tetragonal Bi₂OS₂(001)/cubic germanium(110) junction, fit 2 / r2SCAN+rVV10 / work of separation: 0.703 J/m² / shortest distance across: 2.32 Å / interface dipole: -0.346 eV
Fm-3m SrCl2(111) on F-43m InP(110), fit 3 / r2SCAN+rVV10 / work of separation: 0.347 J/m² / shortest distance across: 2.70 Å / interface dipole: -0.441 eV
Pbca HfO2(011) on C2/c Nb2O5(100) / r2SCAN+rVV10 / work of separation: 1.93 J/m² / shortest distance across: 2.00 Å / interface dipole: -0.757 eV
antiperovskite Sr₃BiN(110)/tetragonal InGaSb₂(100) [zincblende (110)] junction / r2SCAN+rVV10 / work of separation: 0.731 J/m² / shortest distance across: 2.14 Å / interface dipole: -2.81 eV
Pm-3m AuZn(100) on Pnma CuSbS2(001) / r2SCAN+rVV10 (remark: this method failed a lab check: work of separation) / work of separation: 1.07 J/m²
orthorhombic Cu₃Sn(100)/monoclinic tantalum diantimonide (201̄) junction, fit 2 / r2SCAN+rVV10 / work of separation: 1.51 J/m² / shortest distance across: 2.56 Å / contact potential: -0.158 eV
cubic praseodymium hexaboride (111)/fcc copper(111) junction / r2SCAN+rVV10 / work of separation: 2.22 J/m² / shortest distance across: 2.05 Å / contact potential: -0.860 eV
Fm-3m Ni(100) on P213 RuSi(100) / r2SCAN+rVV10 (remark: this method failed a lab check: work of separation) / work of separation: 4.32 J/m²
Pnnm NiSb2(101) on Fm-3m NbC(100) / r2SCAN+rVV10 / work of separation: 1.09 J/m² / shortest distance across: 2.42 Å / contact potential: 0.982 eV
tetragonal manganese(II) fluoride (110)/rock-salt magnesium oxide (100) junction / r2SCAN+rVV10 / work of separation: 1.08 J/m² / shortest distance across: 1.95 Å / interface dipole: 1.57 eV
titanium dioxide (100) [P4₂/mnm]/hexagonal molybdenum diselenide (0001) junction, fit 2 / r2SCAN+rVV10 / work of separation: 0.299 J/m² / shortest distance across: 3.13 Å / interface dipole: 0.351 eV
hexagonal molybdenum disulfide (0001)/orthorhombic lead(II) oxide (100) junction / r2SCAN+rVV10 / work of separation: 0.353 J/m² / shortest distance across: 3.61 Å / interface dipole: 0.334 eV
trigonal Sb₂Te(0001)/orthorhombic silicon diselenide (100) junction / r2SCAN+rVV10 (remark: this method failed a lab check: work of separation) / work of separation: 0.153 J/m²
tetragonal CsAuCl₃(100)/rhombohedral germanium telluride (112̄0) junction, fit 2 / r2SCAN+rVV10 / work of separation: 0.415 J/m² / shortest distance across: 2.36 Å / interface dipole: 0.800 eV
tetragonal dinickel boride (211)/hexagonal chromium aluminum carbide (101̄0) junction, fit 3 / r2SCAN+rVV10 / work of separation: 2.60 J/m² / shortest distance across: 2.04 Å / contact potential: 0.851 eV
α-GaGeTe(0001)/tetragonal Ba₂ZrO₄(001) junction / r2SCAN+rVV10 / work of separation: 0.287 J/m² / shortest distance across: 3.38 Å / interface dipole: 0.517 eV